- ordered W$_{0.5}$Mo$_{0.5}$Se$_2$, 2D form, under an in-plane biaxial strain of +2%: PBE0@PBE valence band maximum below the vacuum level 5.87 eV